Computed values

rev-vdW-DF2 run on Ni(EtCp)2 adsorbed on Al/Ni-terminated NiAl(110) precovered with 2.4 (EtCp) per nm², 1.64 nm² cell (remark: the search may have missed a lower arrangement of the layer) finished: r_max(C–C), adsorbate-internal bonds = 1.53 Å, longest Ni–C bond in the adsorbed species = 2.21 Å